DFT results

Formula	Space group	Functional	Remark	Formation energy from the elements [eV per atom]	expt.
TaV₃Ge₂C₂	P3m1, trigonal	WC	doubtful: it includes the strain energy of another functional's geometry	-0.56	-
MgHfPt2	Fm-3m	LDA	-	-1.00	-
Cd₃Mg₅S₆Se₂	P3m1, trigonal	HSE06	-	-1.22	-
Sc5Ga3N8	Pmmm	PET-OMAD-S (machine-learned potential)	-	-1.32	-
KRbAuBr₃I	Pm, monoclinic	SevenNet-l3i5 (machine-learned potential)	-	-1.15	-
Hf₂ZrSnSe₂S₆	Cm, monoclinic	vdW-DF	doubtful: it includes the strain energy of another functional's geometry	-1.35	-
fluorite-type SnO2	Fm-3m	RPA@r2SCAN	-	-1.66	SnO2 (rutile, P42/mnm): formation enthalpy -138.8 kcal/mol
B₂Al₂PAs₃	Cm, monoclinic	GGA-PBEsol	-	-0.06	-
Rb4LiH5	R-3m	PET-MAD-S 1.6+D3(BJ) (machine-learned potential)	-	-0.20	-
orthorhombic V₂O₅	Pmmn, orthorhombic	rVV10	-	-2.44	formation enthalpy -1551 kJ/mol (orthorhombic, 298 K)
Al₄BP₅	I4̄m2, tetragonal	PET-MAD-S 1.6 (machine-learned potential)	-	-0.52	-
ZrTi₂InB	P4/mmm, tetragonal	TM	-	-0.43	-